Task: estimate the EAM (force field) result for CoAl5 (space group No. 164).
Answer: VRH shear modulus G 32.99 GPa, polycrystalline Young's modulus (Hill) 86.45 GPa, elastic stiffness coefficient c11 149.8 GPa, elastic stiffness coefficient c12 68.21 GPa, elastic stiffness coefficient c13 51.69 GPa and elastic stiffness coefficient c33 81.88 GPa

Q: What does DFT (PBEsol) give for rock-salt BaTe (space group Fm-3m)?
A: The polycrystalline longitudinal elastic wave velocity vl is 3.260 km/s, the polycrystalline transverse sound velocity is 1.841 km/s and the Debye temperature derived from elastic moduli is 175.7 K.

Task: estimate the r2SCAN meta-GGA result for a (110)-oriented Sc5PtAu4 surface (space group No. 123) (d_slab = 9.4 Å).
Answer: work function φ 3.7 eV

Q: What does SCAN give for Ag substituting for Mg in MgPt5P (space group P4/mmm) (1 in 4) (remark: doubtful: it includes the strain energy of another functional's geometry)?
A: The substitutional energy is 3.5 eV.